ZrO2 in the polar orthorhombic Pca2_1 structure with N substituted on 3.12% and Cl on 3.12% of the anion sites (stress-free Zr32O60N2Cl2 supercell, lowest-barrier unconstrained polarization reversal pathway found in 32 f.u.) was studied in r2SCAN+rVV10, where its transition-state cell volume normalized per cation site equals 34.29 Å3 and its calculated VBM–CBM gap (at the transition state) equals 3.88 eV.
Within r2SCAN+rVV10, Pca2₁ ZrO2 with 12.5% Sc on cation sites, compensated by vacancies on 3.12% of O sites ((001) film with εxx = εyy = +2% in the film plane, one Zr28Sc4O62 SQS supercell, homogeneous reversal via space group Pbcm, O atoms traversing the cation planes) (remark: the polar phase is strongly distorted) is found to have a transition-state cell volume normalized per cation site of 33.97 Å3 and a calculated VBM–CBM gap (at the transition state) of 3.50 eV.